With HSE06, we obtain for orthorhombic LiB2CN (Pnma) a calculated E_gap of 2.78 eV.
With r²SCAN+rVV10, we obtain for trigonal AuNbSbTe4 (P3) a net magnetization of 0.00 Bohr magnetons per atom.
With r²SCAN+rVV10, we obtain for trigonal Ni2MoS5 (P3m1) a formation energy per atom of -0.62 eV atom⁻¹.
With r²SCAN, we obtain for hexagonal TiCr2AlC2 (P6_3/mmc) a bulk modulus of 167 GPa.
Calculations on A-type Y2O3 with r²SCAN yield a net magnetization of 0.00 Bohr magnetons per atom.
With r²SCAN, we obtain for YGeO3 (Pnma) a net magnetization of 0.00 Bohr magnetons per atom.
Calculations on tetragonal Nb4Mn3Ge (I4/mmm) with r²SCAN yield a maximum magnetic moment on an individual atom of 3.53 μ_B, a saturation magnetization of 0.00 T and an absolute spin polarisation at the Fermi level of 0.00 %.
With PBEsol+DMFT at 600 K with a fixed double counting, paramagnetic, we obtain for tetragonal Ni2Pd4Ag (I4/mmm) (double counting: fixed, bands: pbesol, kelvin: 600) a band gap of the paramagnetic state from DMFT of 0.0 eV, a mass enhancement m*/m from DFT+DMFT of 1.98, a Sommerfeld parameter γ per f.u. in dynamical mean-field theory (DMFT) of 66.2 mJ/(mol K²), a largest long-lived local moment along one axis in paramagnetic DMFT of 0.67 μ_B and a largest single-axis instantaneous local moment from dynamical mean-field theory of 1.08 μ_B.